DFT results

Within SCAN, Nb$_4$Mo$_2$SiGe$_3$ in Amm2 is found to have a calculated band-gap energy of 0.00 eV.
Within GAM, the (100) surface of Sc5Bi in Cmmm (6.7 Å film) is found to have a calculated band-gap energy of 0.00 eV.
Within hybrid DFT (HSE06), LaTlSeTe in R3m is found to have a calculated band-gap energy of 1.89 eV.
Within DFT (r2SCAN), the Mn$_3$Si (100) surface in Pmmn (film 10.2 angstroms in thickness) is found to have a calculated band-gap energy of 0.00 eV. Experimentally, bulk Mn3Si (Fm-3m) has a band gap of 0 eV (metallic, no gap).
Within DFT (r2SCAN), the CaScB$_4$ (11$\bar{2}$0) surface in P6/mmm (film 6.3 angstroms in thickness) is found to have a calculated band-gap energy of 0.00 eV.
The (001) surface of Sc2InN in Cmcm (6.7 Å film) was studied in HSE12, where its calculated band-gap energy equals 0.00 eV.
A (100)-oriented film of Pd$_8$CuIn$_2$ (ca. 13 Å thick, in the ordered crystal's own setting, outermost In sites occupied by Ga) was studied in hybrid DFT (HSE06), where its calculated band-gap energy equals 0.00 eV.
Within HSEsol, the CaPb$_4$S$_5$ (100) surface in Immm (film 8.3 angstroms in thickness) is found to have a calculated band-gap energy of 2.21 eV.
Within DFT (r2SCAN), CdZn$_2$Te$_3$ in Cmc2$_1$ is found to have a calculated band-gap energy of 1.58 eV.
Within DFT-PBEsol, the ordered Ba$_2$Si$_{0.5}$Ge$_{0.5}$ (11$\bar{2}$0) surface in R$\bar{3}$m (film 11.1 angstroms in thickness) is found to have a calculated band-gap energy of 0.00 eV.
Within hybrid DFT (HSE06), Pt$_2$AgB in P2$_1$/m is found to have a calculated band-gap energy of 0.00 eV.
Within DFT (r2SCAN), CoAu$_2$Zn$_5$ in I4/mmm is found to have a calculated band-gap energy of 0.00 eV.
Ti$_4$PdCo in P2/m was studied in DFT-PBEsol (remark: doubtful: it relaxed to a cell whose proportions differ from the given one's by over 8%), where its calculated band-gap energy equals 0.00 eV.
Within DFT (r2SCAN), AgCu$_2$GaS$_4$ in Fmm2 is found to have a calculated band-gap energy of 0.00 eV.
the YInSe$_2$ (11$\bar{2}$0) surface in R3m (film 4.0 angstroms in thickness) was studied in hybrid DFT (HSE06), where its calculated band-gap energy equals 2.80 eV.
the La$_2$Zn$_2$In (100) surface in P4/mbm (film 7.2 angstroms in thickness) was studied in N12, where its calculated band-gap energy equals 0.00 eV.
The (110) surface of Zn2CdS3 in Cmc21 (11.7 Å film) was studied in HSE06@PBE, where its calculated band-gap energy equals 3.18 eV.
the fcc NpH$_2$ (111) surface (film 11.8 angstroms in thickness) was studied in PBEsol+SOC (remark: not the ground state), where its calculated band-gap energy equals 0.00 eV.
the FeRhPdZn (110) surface in F$\bar{4}$3m (film 4.2 angstroms in thickness) was studied in HISS, where its calculated band-gap energy equals 0.00 eV.
Within HSE12s, PdNi2Sn4 in C2/m is found to have a calculated band-gap energy of 0.00 eV.
A (111)-oriented film of CoPt$_3$ (approximately 11 Å thick) was studied in hybrid DFT (HSE06), where its calculated band-gap energy equals 0.00 eV.
Within hybrid DFT (HSE06), Mo$_7$W$_2$Ir$_3$Pt$_3$Al$_9$ in P1 is found to have a calculated band-gap energy of 0.00 eV.
Within BEEF-vdW, the Ti$_2$Cu$_3$Al (100) surface in Cmmm (film 8.3 angstroms in thickness) is found to have a calculated band-gap energy of 0.00 eV.
Lu$_2$Te$_3$ in Fddd was studied in DFT (r2SCAN), where its calculated band-gap energy equals 0.93 eV.
Within mBEEF, the (101) surface of PtTe in P42/mmc (6.8 Å film) is found to have a calculated band-gap energy of 0.00 eV. When bulk PtTe (orthorhombic) is measured, the band gap is 0 eV (a metal, no gap).
Mg$_2$Si in P$\bar{6}$2m was studied in DFT (LDA), where its calculated band-gap energy equals 0.00 eV. In the lab, Mg2Si (antifluorite, Fm-3m) shows a band gap of 0.77 eV (0 K).
Within DD-r2SCANH, CsAuS2 in P4/mbm is found to have a calculated band-gap energy of 2.41 eV.
Within optB88-vdW, the Nb$_5$WMn$_4$ (110) surface in P4/mmm (film 8.7 angstroms in thickness) is found to have a calculated band-gap energy of 0.00 eV.
Within HSEsol+SOC, Ba$_4$MgIn in P4/mmm is found to have a calculated band-gap energy of 0.00 eV.
Within hybrid DFT (HSE06), Al$_6$N$_5$P in R3 is found to have a calculated band-gap energy of 3.81 eV.
Mn2FePdNi2 in P4mm was studied in BEEF-vdW, where its calculated band-gap energy equals 0.00 eV.
A nanosheet of HfSSe in P2$_1$/m (1-layer-thick film) was studied in MS2, where its calculated band-gap energy equals 0.97 eV.